* isolated slab with 6 metal-atom layers built from bulk P42/nmc Hf0.5Zr0.5O2 in the (101) orientation, indexed on a 3.6 × 3.6 × 5.2 Å cell, Hf and Zr in alternate planes, bare, doped with 1 Sr for Hf and 1 O vacancy per 45 Å² cell, dopants in the second cation layer: r2SCAN on r2SCAN+rVV10 geometries (remark: not checked against measurements; the doped film is only metastable) solution energy (taking up rock-salt SrO and giving off monoclinic HfO2) -0.903 eV per Sr, change on doping in the vacuum-level step (face near the dopants minus far face) -0.94 eV